Calculated properties

Compound & Functional & Interface energy [J m⁻²] \\
\hline
MoAl$_{5}$ on top of 6H-SiC(000$\bar{1}$) & r2SCAN & 1.73 \\